Within r²SCAN, NbRh6Zn5 (space group Cmmm, no. 65) is found to have an interband ε2 (3 eV) of 19 and an interband ε2 (5 eV) of 8.2. Within r²SCAN, Ba3Sr4Ag (space group P4/mmm, no. 123) is found to have a mean Bader charge (Ba) of 0.29 e, a mean Bader charge (Sr) of 0.21 e and a mean Bader charge (Ag) of -1.70 e. Ti2PdCuGa2 (space group P-6m2, no. 187) was studied in r²SCAN (remark: metallic, and in good metals electrons carry most of the heat), where its electronic thermal conductivity by Wiedemann Franz at 300 K (PBEsol) equals 19 W/(m K), its bulk over shear modulus equals 2.01, its longitudinal sound speed equals 5.61 km/s, its transverse sound speed equals 3.07 km/s, its mean sound speed equals 3.42 km/s, its Debye temperature equals 414 K and its minimum lattice thermal conductivity equals 1.1 W/(m K). Within r2SCAN with spin–orbit coupling, K2Ca2US6 (space group C2/m, no. 12) is found to have a valence spin splitting of 0.00 meV, a valence spin splitting coefficient α of 0.00 eV Å, a conduction spin splitting of 0.00 meV and a conduction spin splitting coefficient α of 0.00 eV Å. Within r²SCAN, L12 Ni3Pt (space group Pm-3m, no. 221) is found to have a states at the Fermi level per eV per atom of its element (Ni 3d) of 1.43 and a states at the Fermi level per eV per atom of its element (Pt 5d) of 0.48. Within r²SCAN, VRh2Ir (space group Ama2, no. 40) is found to have a permittivity at 633 nm (ε1) of 7.4 and a permittivity at 633 nm (ε2) of 64. Within r2SCAN+U shifted to the HSE06 gap, β-CoSO4 is found to have a refractive index at 589 nm (along a) of 1.72, a refractive index at 589 nm (along b) of 1.73 and a refractive index at 589 nm (along c) of 1.72. Within r²SCAN, BaCuAl (space group Pnma, no. 62) is found to have a colour CIELAB (L*) of 77, a colour CIELAB (a*) of 0.00, a colour CIELAB (b*) of 0.00 and a colour CIELAB (C*) of 0.00. EuCd11 (space group I4_1/amd, no. 141) was studied in r²SCAN, where its field gradient Vzz (Eu) equals -1.03 ×10²¹ V/m², its field gradient's asymmetry (Eu) equals 0.00, its quadrupole coupling size (Eu) equals 22.5 MHz and its highest NQR line (Eu) equals 6.74 MHz. Y2NiIr4Si3 (space group P-4m2, no. 115) was studied in r²SCAN, where its net magnetic moment equals 0.00 μB per atom. Within r²SCAN, LaY3 (space group Cmcm) is found to have a resistivity times mean free path along worst axis of 36.3 ×10⁻¹⁶ Ω m² and a spin polarisation of current of -21 %. K3MnPu2S6 (space group C2/m, no. 12) was studied in r2SCAN+rVV10, where its mean Bader basin volume (K) equals 20.7 Å³, its mean Bader basin volume (Mn) equals 12.6 Å³, its mean Bader basin volume (Pu) equals 19.6 Å³ and its mean Bader basin volume (S) equals 31.1 Å³. Within r2SCAN+rVV10, Ba5RhBi2 (space group Pbam, no. 55) is found to have an elastic constant (C44) of 23.3 GPa, an elastic constant (C55) of 16.1 GPa and an elastic constant (C66) of 14.7 GPa. Ba2RhTeO6 (space group R-3m, no. 166) was studied in r²SCAN, where its hole mass (in the ab plane) equals 0.29 m_e and its hole mass (along c) equals 2.1 m_e. Ba2Sc2P2O (space group I4/mmm, no. 139) was studied in r2SCAN+rVV10, where its shear modulus equals 24.7 GPa, its Young's modulus equals 60.3 GPa, its Poisson ratio equals 0.22, its density equals 3.93 g/cm³, its hydrostatic bulk modulus equals 26.1 GPa and its universal anisotropy index equals 4.7. Mg2ZrZn6 (space group P6/mmm) was studied in r²SCAN, where its interband ε2 (0.5 eV) equals 89, its interband ε2 (0.75 eV) equals 54, its interband ε2 (1 eV) equals 46, its interband ε2 (1.25 eV) equals 35, its interband ε2 (1.5 eV) equals 27 and its interband ε2 (2 eV) equals 18.